[DFT (r2SCAN)] Al1 Tc2 (I4/mmm): bulk modulus = 244 GPa
[r²SCAN+U] Mn1 Na1 O4 V1 (Pnma): bulk modulus = 86 GPa
[DFT (r2SCAN)] PbSnTe2 (P4/mmm): bulk modulus = 43 GPa
[r²SCAN+rVV10] Cd1 Pb3 Se4 (R-3m): bulk modulus = 59 GPa